Simulation summary

LaNiAs2 (space group P4/nmm) (-1% isotropic strain within the (001) plane) was studied in HSE, where its volume equals 20.2 Å³/atom.
KSbSeTe (space group R3m) was studied in GGA-PBEsol, where its energy of formation equals -0.60 eV/atom.
Within SCAN, LuAgS2 (space group I41md) (at 1.5 GPa) is found to have a hole mass (harmonic mean over directions) of 0.546 m_e.
V5Te2 (space group I4/mmm) was studied in r2SCAN+D3(BJ), where its energy of formation equals -0.14 eV/atom.
Within PET-OMat-S (machine-learned potential), Fe6GaGe (space group P-6m2) is found to have a bulk modulus of 123 GPa.
GeTi2C2Sn (space group I-4m2) (on the lattice of GeSi2C2Sn) was studied in HSE, where its calculated band gap equals 0.00 eV.
Within MACE-MPA-0 (machine-learned potential), Al4BAs4Sb (space group R3m) is found to have an energy of formation of -0.16 eV/atom.
Within r²SCAN, TiAu8 (space group I4/mmm) is found to have a density of states within about 0.2 eV of the Fermi level of 0.647 states/eV per atom.
Within CHGNet 0.3.0 (machine-learned potential), SiO2 (space group P6222) is found to have an energy relative to the P41212 structure of 14.11 meV/atom.
Within OFR2, LaGe3 (space group P6_3/mmc) is found to have a volume of 21.2 Å³/atom.
Within SG4, Ti2Ni3 (space group Cmcm) (under uniaxial strain of +3% in the [100] direction, other dimensions fixed) is found to have a density of states within about 0.2 eV of the Fermi level of 0.796 states/eV per atom, an energy relative to the unstrained cell of 8.753 meV/atom and a uniaxial stress, positive in tension of 7.865 GPa.
Within GGA-PBEsol, CoPtPdSi3 (space group P4mm) is found to have a volume of 12.9 Å³/atom.